| compound | symmetry | functional | result |
|---|---|---|---|
| B3 Ni10 Ti1 | Fm-3m, No. 225 | r2SCAN | electrons per atom (filled shells, Ti 3d) 2.8; band centre from the Fermi level (filled shells, Ti 3d) -2.81 eV; electrons per atom (filled shells, Ni 3d) 8.8; band centre from the Fermi level (filled shells, Ni 3d) -2.28 eV; electrons per atom (filled shells, B 2p) 2.8; band centre from the Fermi level (filled shells, B 2p) -4.79 eV |
| Ga1 Nb1 Ni2 | P6<sub>3</sub>/mmc, No. 194 | r2SCAN | electrons per atom (filled shells, Ni 3d) 8.8; band centre from the Fermi level (filled shells, Ni 3d) -2.51 eV; electrons per atom (filled shells, Nb 4d) 4.3; band centre from the Fermi level (filled shells, Nb 4d) -2.81 eV; electrons per atom (filled shells, Ga 4s) 1.2; band centre from the Fermi level (filled shells, Ga 4s) -7.66 eV |
| Ba3LaLuS6 | R-3c | r²SCAN+rVV10 | electrons per atom (filled shells, Lu 4f) 14; band centre from the valence band top (filled shells, Lu 4f) -3.26 eV; electrons per atom (filled shells, S 3p) 5.1; band centre from the valence band top (filled shells, S 3p) -1.36 eV |
| La2AuZn3 | Fmmm | r2SCAN | electrons per atom (filled shells, La 5d) 2.7; band centre from the Fermi level (filled shells, La 5d) -2.09 eV; electrons per atom (filled shells, La 4f) 0.2; band centre from the Fermi level (filled shells, La 4f) -1.45 eV; electrons per atom (filled shells, Au 5d) 9.6; band centre from the Fermi level (filled shells, Au 5d) -4.91 eV |
| C<sub>16</sub>H<sub>14</sub>N<sub>2</sub>O | P-1, No. 2 | r²SCAN+rVV10 | electrons per atom (filled shells, C 2p) 2.8; band centre from the valence band top (filled shells, C 2p) -5.48 eV; electrons per atom (filled shells, H 1s) 0.7; band centre from the valence band top (filled shells, H 1s) -6.37 eV; electrons per atom (filled shells, O 2p) 4.6; band centre from the valence band top (filled shells, O 2p) -4.19 eV |
| C19H15F3N2 | P-1 | r²SCAN+rVV10 | electrons per atom (filled shells, C 2p) 2.7; band centre from the valence band top (filled shells, C 2p) -5.37 eV; electrons per atom (filled shells, H 1s) 0.7; band centre from the valence band top (filled shells, H 1s) -6.09 eV; electrons per atom (filled shells, N 2p) 3.2; band centre from the valence band top (filled shells, N 2p) -4.57 eV |
| Al2 Ba3 Si4 | C2/m, No. 12 | r2SCAN | electrons per atom (filled shells, Ba 5p) 5.9; band centre from the Fermi level (filled shells, Ba 5p) -13.85 eV; electrons per atom (filled shells, Al 3p) 2.2; band centre from the Fermi level (filled shells, Al 3p) -3.95 eV; electrons per atom (filled shells, Si 3p) 3.5; band centre from the Fermi level (filled shells, Si 3p) -2.42 eV |
| C<sub>2</sub>H<sub>12</sub>F<sub>6</sub>N<sub>6</sub>Zr | P-1, No. 2 | r²SCAN+rVV10 | electrons per atom (filled shells, Zr 4d) 1.5; band centre from the valence band top (filled shells, Zr 4d) -4.28 eV; electrons per atom (filled shells, C 2p) 1.8; band centre from the valence band top (filled shells, C 2p) -5.97 eV; electrons per atom (filled shells, N 2p) 4.2; band centre from the valence band top (filled shells, N 2p) -4.79 eV |